{"compound": "Cr3Si", "space_group": "Pm-3n, #223", "system": "randomly located chromium vacancy defects (V_Cr), 6.2 per 100 lattice sites, i.e. 8% of the Cr sublattice, ferromagnetic initialization, static lattice, directionally averaged", "method": "r2SCAN + Kubo-Greenwood on PBEsol geometries", "remark": "from only one cell; some moments ended antiparallel, which may not be the lowest order; this functional tends to overestimate metals' moments", "residual electrical resistivity of the up-spin subband alone (initial moments taken as spin up) [μΩ-cm]": 240, "spin-resolved residual resistivity for spin opposite to the starting magnetization [μΩ-cm]": 230}
{"compound": "Ru2Al3", "space_group": "I4/mmm", "system": "antisite disorder, long-range order parameter 0.00, where 1 is ordered and 0 random, begun with parallel moments, atoms at rest, averaged over directions", "method": "PBEsol + Kubo-Greenwood", "remark": "not checked against measurements; the lattice partly rebuilt itself on relaxing; a cell changed shape, which a film might not allow; relaxed without spin", "residual electrical resistivity of the up-spin subband alone (initial moments taken as spin up) [μΩ-cm]": 420, "spin-resolved residual resistivity for spin opposite to the starting magnetization [μΩ-cm]": 420}
{"compound": "CoSi", "space_group": "P213, #198", "system": "randomly distributed N interstitials, defect-to-lattice-site ratio 6.2:100, initial spin moments aligned parallel, no thermal displacements, directional average", "method": "LDA + Kubo-Greenwood on PBEsol geometries", "remark": "not checked against measurements; unreliable and perhaps mostly an artifact, as the method gives even the perfect crystal a sizable resistivity; the host has few or slow carriers, so it may be off severalfold", "residual electrical resistivity of the up-spin subband alone (initial moments taken as spin up) [μΩ-cm]": 790, "spin-resolved residual resistivity for spin opposite to the starting magnetization [μΩ-cm]": 790}
{"compound": "amorphous Al3V", "system": "melt-quenched, begun with parallel moments, atoms at rest", "method": "LDA + Kubo-Greenwood on PBEsol geometries", "remark": "the same calculation in PBEsol missed its lab check on glasses; a learned potential made the glass", "residual resistivity of one spin channel alone, spin parallel to the starting moments [μΩ-cm]": 330, "residual resistivity for spin opposite the initial magnetization, that channel alone [μΩ-cm]": 330}
{"compound": "Ni3Al", "space_group": "Pm-3m, #221", "system": "chemical (antisite) disorder, long-range order 0.00, with 1 for full order and 0 for random, initialized ferromagnetically, frozen ions, averaged over crystal directions", "method": "PBEsol + Kubo-Greenwood", "remark": "not checked against measurements; any ferromagnetism of this host is weak, and may not be real", "residual electrical resistivity of the up-spin subband alone (initial moments taken as spin up) [μΩ-cm]": 97, "spin-resolved residual resistivity for spin opposite to the starting magnetization [μΩ-cm]": 110}
{"compound": "OsAl", "space_group": "Pm-3m, #221", "system": "chemical (antisite) disorder, long-range order 0.75, with 1 for full order and 0 for random, initialized ferromagnetically, frozen ions, averaged over crystal directions", "method": "PBEsol + Kubo-Greenwood", "remark": "not checked against measurements; spin-orbit coupling, which is left out, would probably raise it; relaxed without spin", "residual electrical resistivity of the up-spin subband alone (initial moments taken as spin up) [μΩ-cm]": 290, "spin-resolved residual resistivity for spin opposite to the starting magnetization [μΩ-cm]": 290}
{"compound": "amorphous Co2Si", "system": "melt-quenched, begun with parallel moments, atoms at rest", "method": "r2SCAN + Kubo-Greenwood on PBEsol geometries", "remark": "the same calculation in PBEsol missed its lab check on glasses; this functional tends to overestimate metals' moments; a learned potential made the glass", "residual resistivity of one spin channel alone, spin parallel to the starting moments [μΩ-cm]": 260, "residual resistivity for spin opposite the initial magnetization, that channel alone [μΩ-cm]": 580}